First-principles data

Crystal	Symmetry	Case	Theory	Remark	Isotropic ⁶⁹Ga hyperfine coupling a [MHz]	Axial ⁶⁹Ga hyperfine coupling b (A∥ = a + 2b) [MHz]
wurtzite GaN	P63mc	H–Mn defect pair (H_{i}–Mn_{Ga}), charge +1, spin 2, about Cs symmetry, nucleus: Ga with 4 N at 1.94 to 1.97 Å, 3.34 Å from the atom with the most spin, mean of 2 alike	HSE06	the isotropic part lacks core polarization	21.1	1.19
beta-Ga2O3	C2/m	Be on Ga's site next to Ti on Ga's site, charge +1, spin 1/2, on the Ga site with 4 O at a mean 1.84 Å and the Ga site with 6 O at a mean 2.00 Å, about Cs symmetry, nucleus: Ga with 6 O at 1.91 to 2.10 Å, 2.1 Å from the atom with the most spin, mean of 2 alike	DD-PBE0 on HSE06 geometries	the isotropic part lacks core polarization	-46.8	-0.83